Computed values

## SiH2(NEt2)2 adsorbed on bare Si(100), with buckled dimers (p(2×2)), coverage 0.42 per nm², intact
r²SCAN+rVV10 results
remark: partly dissociated, with a bond stretched by over 18%; at best metastable, as a reacted form is lower in r2SCAN+rVV10
net Bader charge on the adsorbate: -0.88 e
vacuum level shift on adsorption: -0.80 eV

## melt-quenched amorphous InGaZnO$_{4}$ (quench rate 270 K/ps), O atom (bonded to 1 In, 1 Ga and 1 Zn; to 2 In, 1 Ga and 1 Zn without the defect; 3.15 Å from the defect) at an O vacancy (charge 0; the missing O was bonded to 1 In, 1 Ga and 1 Zn; nearest metals Zn at 1.3 Å, Ga at 2.0 Å, In at 2.4 Å, Ga at 3.2 Å and Ga at 3.5 Å)
HSE06 on r²SCAN geometries results
remark: such values missed their lab check; a learned potential made the glass
quadrupole coupling C_Q of ¹⁷O: 5.87 MHz

## amorphous TiO2 with 4.1 OH per nm², reaction O-H* + HfCl4 → O-HfCl3* + HCl at a full inhibitor layer of trimethoxy(propyl)silane (bound by Si(nPr)(OMe)3 + H* → SiC5H13O2* + CH4O; 2.0 per nm²), less one molecule per cell,, 1.46 nm² cell, gas at 10 Pa
transition-state theory on HSE06-D3(BJ)//r²SCAN+rVV10 results
remark: not checked against measurements; an unconfirmed saddle; one patch of a glass that a learned potential made; with estimated vibrations
log10 of the net rate per site in s⁻¹, ignoring competing reactions (150 °C): 2.4
log10 of the net rate per site in s⁻¹, ignoring competing reactions (250 °C): 4.0
log10 of the net rate per site in s⁻¹, ignoring competing reactions (350 °C): 4.1

## gaseous AsO2I, name: iododioxoarsenic
r²SCAN-D4//ωB97X-D3(BJ) results
remark: not checked against measurements
vertical ionization energy: 10.55 eV
adiabatic ionization energy: 10.64 eV
adiabatic electron affinity: 3.14 eV